Within LAK with a full core hole on r2SCAN geometries, an O atom (neighbours Zn at 1.97 Å (which has 4 O), Zn at 2.13 Å (5 O), In at 2.18 Å (6 O), In at 2.21 Å (5 O)) in non-crystalline InGaZnO4 formed by cooling at 3 kelvin per picosecond (quenched sample no. 8, free of defects, convolved with a 1 eV broadening function, energies calibrated on the observed peak of ZnO) (remark: not checked against measurements; a learned potential made the glass) is found to have an oxygen K-edge photoabsorption cross section at peak 1 of 3 of 1.31 Mb, a σ_peak (O K-edge, 2nd of 3 peaks) of 0.53 Mb and a photoabsorption cross-section σ at the 3rd of 3 O K-edge peaks of 0.44 Mb.